Simulation summary

NaClF₆ in #148 by LDA (remark: doubtful: it relaxed to a cell whose proportions differ from the given one's by over 8%) → electron effective mass 2.07 electron masses
Cd6MgS7 in R3m by PET-MAD-S 1.6 (machine-learned potential) → lowest optical phonon at the zone centre (negative if imaginary) 21.76 cm⁻¹
Pd4Si in Cmmm by vdW-DF → volume 16.5 Å³ per atom
Li₂IrGa in #216 by HSE06 → theoretical band gap 0.00 eV
ordered TiS₁.₂₅Se₀.₇₅ in #6 by LDA → density of states within about 0.4 eV of the Fermi level 0.331 states/eV per atom
V₄ZnAlC₂ in #187, same cell size and shape as V₄AuAlC₂ by MS2 → density of states within about 0.2 eV of the Fermi level 0.603 states/eV per atom
CaAsO₂Cl in #11 by r²SCAN → theoretical band gap 3.97 eV
Sc2MnNbO7 in Cm by vdW-DF-cx → magnetic moment 0.36 μB per atom
KNa₂PO₃S in #8 by PBEsol → theoretical smallest direct gap 4.222 eV
SrPd₂GeP in #107 by r²SCAN → formation energy -0.83 eV per atom
InGaSTe in P-3m1 by r2SCAN+D3(BJ) (remark: doubtful: the gap is so narrow that the bands may be inverted) → hole mass (harmonic mean over directions) 0.226 m_e
SrPdIn in #12 by vdW-DF-cx → volume 25.1 Å³ per atom
CdIn₂SiAs₃P in #8 by PET-OMAD-S (machine-learned potential) → formation energy -0.16 eV per atom
CaRhN in #131 by TPSS → density of states within about 0.4 eV of the Fermi level 0.444 states/eV per atom
Cu₂SbTe in #187 by WC → density of states within about 0.2 eV of the Fermi level 0.450 states/eV per atom
MgTaIr₂ in #123 by PBEsol → elastic constant C13 133.7 GPa, elastic constant C33 213.5 GPa, elastic constant C44 112.3 GPa, Drude plasma energy (mean over directions) 6.530 eV, Drude plasma energy (in the basal plane) 5.833 eV, Drude plasma energy (along c) 7.737 eV
ordered Ga₀.₅Al₀.₅N in #156 by RPA@r2SCAN → formation energy -1.12 eV per atom
Cs2Ag2ThS4 in C2/m by PBEsol → electron effective mass 0.63 electron masses
Y2Sc3In2N7 in R3m by PET-OMat-S (machine-learned potential) → volume 12.8 Å³ per atom
Sr₃AsSb in #59 by TPSS (remark: doubtful: it includes the strain energy of another functional's geometry) → formation energy -1.16 eV per atom
Ba6MgZnS8 in R32 by MACE-MPA-0 (machine-learned potential) → bulk modulus 38 GPa
BeCdGeSO3 in P1 by SCAN0 (remark: doubtful: the cell and its end members may not have kept one structure) → energy of mixing from BeCdGeO4 and BeCdGeS4 in the I-4 structure 7.002 meV/atom
Mg₂Hf₂AsP₃ in #6 by r²SCAN → density of states within about 0.4 eV of the Fermi level 0.137 states/eV per atom, highest zone-centre vibration of the computed cell 332.4 cm⁻¹, energy of mixing from MgHfAs2 and MgHfP2 in the R-3m structure 3.526 meV/atom
TiNiSb in #129 by HISS+SOC → lowest optical phonon at the zone centre (negative if imaginary) 64.69 cm⁻¹
ordered AlAs₀.₂Sb₀.₈ in #160 by HSEsol+SOC → theoretical band gap 0.80 eV
ordered HfTe₂.₅Se₀.₅ in #6 by rVV10 → formation energy -0.61 eV per atom
InScCu₂O₂Te₂ in #99, at 10 gigapascals by HSE06 → lowest optical phonon at the zone centre (negative if imaginary) 67.01 cm⁻¹
CaAg₂SiS₄ in #121 by PBEsol → elastic Debye temperature 196.8 K
Ga₃AlAs₂Sb₂ in #160 by HSE06 → theoretical band gap 0.30 eV
CuAl₂BiSe₂ in #119 by PET-OMAD-S (machine-learned potential) → bulk modulus 58 GPa
ErCoCu in #74 by PBEsol → magnetic moment 1.05 μB per atom
magnesium carbodiimide (MgCN₂) in #166, under uniaxial strain of -2.4% in the [112̄0] direction, other dimensions fixed by PBEsol → theoretical band gap 3.50 eV